Computed values

| formula | symmetry | theory | volume [Å³ per atom] |
|---|---|---|---|
| N6 Ru1 Ti1 Zr4 | Amm2 | PET-OMat-S (machine-learned potential) | 11.7 |